DFT results

When gaseous WO(OH)2 (name: dihydroxooxotungsten) is calculated with ωB97M-V without VV10//ωB97X-D3(BJ), the permanent electric dipole moment is 1.29 D.